HSE06 ΔSCF on r²SCAN+rVV10 geometries run on HfO2(001) (monoclinic, fluorinated, bridging F: 7.6 nm⁻²), Cl atom (bonded to Cl) of intact adsorbed Cl2, areal coverage of 0.95 per square nanometer (remark: not checked against measurements; one of several forms of this termination; the surface is metastable, as it has a lower form; less sure, as electrons probably drifted into a level that the hole pulls down) finished: Cl 2p3/2 core-level shift (CLS) from Cl bonded to Cl in the free Cl2 molecule = -1.82 eV